LiPa3O8 in C2, elements: metals / HSE06 hybrid DFT / lowest antisite pair formation energy 0.64 eV
hexagonal Zr6FeAl2 in P-62m, no. 189 / r2SCAN meta-GGA / lowest antisite pair formation energy 0.79 eV